First-principles data

formula  space group  theory  unit cell dimension a [Å]  b-axis lattice constant [Å]  lattice constant c [Å]  ρ [g cm⁻³]  mean NN distance [Å]  conventional unit-cell parameter β [deg]
SnSSe  P21/m  PBE+D3(BJ)  5.926  3.758  6.493  5.277  2.632  90.52